Simulation summary

Formula & Space group & Case & Functional & DOS within ~0.4 eV of EF [states/eV per atom] \\
\hline
Mg5Co9As7 & P-6 & - & r2SCAN & 0.683 \\
Hf6CN5 & P-3m1 & +0.5% uniaxial strain along [1-100] & LDA & 0.277 \\